compound	symmetry	functional	density of states within about 0.4 eV of the Fermi level [states/eV per atom]	spin polarisation near the Fermi level [%]	largest spin moment on one atom [μB]	experimental value
Mn3Si	R-3m	r²SCAN+rVV10	0.787	-35.61	2.481	Mn3Si (DO3, Fm-3m): ordered moment 1.7 μB (for Mn, B site, neutron diffraction)